crystal & symmetry & functional & result \\
\hline
Ba$_4$AuGa & #123 & r2SCAN+rVV10 & mean Bader basin volume (Ba) 41.1 Å³; mean Bader basin volume (Au) 43.6 Å³; mean Bader basin volume (Ga) 44.2 Å³ \\
YGaAl$_2$ & #63 & r²SCAN & mean Bader basin volume (Y) 16.6 Å³; mean Bader basin volume (Ga) 26.2 Å³; mean Bader basin volume (Al) 19.7 Å³ \\
CaMg$_3$O$_4$ & #47 & r²SCAN & mean Bader basin volume (Ca) 10.2 Å³; mean Bader basin volume (Mg) 4.8 Å³; mean Bader basin volume (O) 14.9 Å³ \\
Zr$_3$Se & #86 & r²SCAN & mean Bader basin volume (Zr) 19.7 Å³; mean Bader basin volume (Se) 23.3 Å³ \\
ZrOSe & #198 & r²SCAN & mean Bader basin volume (Zr) 11.7 Å³; mean Bader basin volume (O) 12.3 Å³; mean Bader basin volume (Se) 26.0 Å³ \\
full-Heusler Li$_2$CaSn & - & r²SCAN & mean Bader basin volume (Li) 4.0 Å³; mean Bader basin volume (Ca) 16.1 Å³; mean Bader basin volume (Sn) 58.8 Å³ \\
Sc$_2$MnRh$_5$B$_2$ & #127 & r²SCAN & mean Bader basin volume (Sc) 9.8 Å³; mean Bader basin volume (Mn) 11.1 Å³; mean Bader basin volume (Rh) 17.4 Å³; mean Bader basin volume (B) 7.4 Å³ \\
Y$_3$Cu$_3$Ga & #12 & r²SCAN & mean Bader basin volume (Y) 17.6 Å³; mean Bader basin volume (Cu) 23.5 Å³; mean Bader basin volume (Ga) 21.3 Å³ \\
V$_4$CSe$_5$ & #12 & r²SCAN & mean Bader basin volume (V) 9.5 Å³; mean Bader basin volume (C) 12.1 Å³; mean Bader basin volume (Se) 25.8 Å³ \\
Sc$_2$TiSnC & #123 & r²SCAN & mean Bader basin volume (Sc) 11.2 Å³; mean Bader basin volume (Ti) 12.6 Å³; mean Bader basin volume (Sn) 35.8 Å³; mean Bader basin volume (C) 16.4 Å³ \\
La$_2$CoSnO$_6$ & #12 & r2SCAN+U & mean Bader basin volume (La) 18.2 Å³; mean Bader basin volume (Co) 8.9 Å³; mean Bader basin volume (Sn) 9.5 Å³; mean Bader basin volume (O) 12.7 Å³ \\
CaTm$_2$S$_4$ & #62 & r²SCAN & mean Bader basin volume (Ca) 13.5 Å³; mean Bader basin volume (Tm) 14.4 Å³; mean Bader basin volume (S) 29.5 Å³ \\
Cs$_2$RbYF$_6$ & #225 & r²SCAN & mean Bader basin volume (Cs) 39.0 Å³; mean Bader basin volume (Rb) 24.0 Å³; mean Bader basin volume (Y) 12.1 Å³; mean Bader basin volume (F) 18.5 Å³ \\
Mn$_3$Pt$_{12}$Sn & #123 & r²SCAN & mean Bader basin volume (Mn) 9.6 Å³; mean Bader basin volume (Pt) 16.9 Å³; mean Bader basin volume (Sn) 13.3 Å³ \\
Sc$_3$RhIn$_2$ & #65 & r²SCAN & mean Bader basin volume (Sc) 12.1 Å³; mean Bader basin volume (Rh) 28.4 Å³; mean Bader basin volume (In) 29.0 Å³ \\
Y$_5$Te & #123 & r²SCAN & mean Bader basin volume (Y) 28.3 Å³; mean Bader basin volume (Te) 37.4 Å³ \\
Sr$_2$Ni$_6$B & #225 & r²SCAN & mean Bader basin volume (Sr) 14.7 Å³; mean Bader basin volume (Ni) 14.4 Å³; mean Bader basin volume (B) 9.3 Å³ \\
Ag$_3$Te$_2$ & #113 & r2SCAN+rVV10 & mean Bader basin volume (Ag) 20.4 Å³; mean Bader basin volume (Te) 33.0 Å³ \\
Ba$_2$Cu$_2$SbAs & #187 & r2SCAN+rVV10 & mean Bader basin volume (Ba) 27.2 Å³; mean Bader basin volume (Cu) 19.5 Å³; mean Bader basin volume (Sb) 35.7 Å³; mean Bader basin volume (As) 31.3 Å³ \\
Li4HgCl6 & Cm & r2SCAN+rVV10 & mean Bader basin volume (Li) 3.7 Å³; mean Bader basin volume (Hg) 18.7 Å³; mean Bader basin volume (Cl) 29.8 Å³ \\
Y$_2$PtSn$_2$ & #12 & r²SCAN & mean Bader basin volume (Y) 17.0 Å³; mean Bader basin volume (Pt) 28.5 Å³; mean Bader basin volume (Sn) 29.5 Å³ \\
Sc5Co2Sb & I4/mcm & r²SCAN & mean Bader basin volume (Sc) 13.5 Å³; mean Bader basin volume (Co) 26.1 Å³; mean Bader basin volume (Sb) 41.9 Å³ \\
Ni$_2$CrTi$_3$(PO$_4$)$_6$ & #146 & r2SCAN+U & mean Bader basin volume (Ni) 10.4 Å³; mean Bader basin volume (Cr) 7.6 Å³; mean Bader basin volume (Ti) 7.2 Å³; mean Bader basin volume (P) 2.8 Å³; mean Bader basin volume (O) 15.0 Å³ \\
FrAgCu$_2$Se$_2$ & #12 & r2SCAN+rVV10 & mean Bader basin volume (Fr) 44.2 Å³; mean Bader basin volume (Ag) 28.5 Å³; mean Bader basin volume (Cu) 19.7 Å³; mean Bader basin volume (Se) 35.8 Å³ \\